First-principles data

cubic In5CuS8 (space group F-43m) was studied in ensemble Monte Carlo (on r2SCAN's valleys corrected by HSE06), where its mean velocity of electrons over their first 50 nm at 100 kV/cm equals 2.82 10⁷ cm/s and its drift velocity of electrons at 100 kV/cm equals 1.28 10⁷ cm/s.